Computed values

| formula | space group | system | method | result |
|---|---|---|---|---|
| Ni₃₇O₄₀Os₂ | P1̄, triclinic | - | r²SCAN+U | elastic shear modulus 94 GPa; Young modulus 245 GPa |
| HgV2O6 | P-1 | (13-3) surface | r²SCAN+rVV10 | VBM depth below vacuum 8.70 eV |
| Na3SF | Pm-3m | - | r²SCAN | hydrogenic donor ionization energy E_D 41.75 meV; effective Bohr radius of a hydrogenic donor 12.9 Å; total (electronic + ionic) dielectric constant ε_0 for screening of a point charge 13.8 |
| Bi₂Ge₁₁Hf₂₄O₉₆Zr₁₁ | P1, triclinic | - | r²SCAN | ΔE_f -3.21 eV atom⁻¹ |
| LiMgPtAl | F-43m | - | r²SCAN | cell volume per atom 14.9 A^3/atom |
| Bi2MgTiO6 | R3 | (01-15) surface | r²SCAN | surface formation energy 0.93 J m-2 |
| AgF₄Li | I4̄, tetragonal | - | HSEsol | calculated E_g^dir 4.42 eV; bandgap calculated with spin–orbit coupling (SOC) 4.36 eV; crystallographic density D_x 3.48 g/cm^3; decomposition energy (negative if stable) 52 meV per atom |
| GdVO4 | I41/a | - | r²SCAN | ΔE_f -3.23 eV atom⁻¹ |
| C₂S₂ScTlZr₂ (0001) | R3̄m, rhombohedral | - | r²SCAN | surface formation energy 0.08 J m-2 |
| lithium iridate | C2/m, monoclinic | - | HSE | calculated bandgap energy 1.22 eV |
| thallium(I) arsenate | Pmn2₁, orthorhombic | - | HSE | net magnetization 0.00 μB/atom |
| Al₆CsKN₄O₄ | C222, orthorhombic | - | r²SCAN | ΔE_f -2.06 eV atom⁻¹ |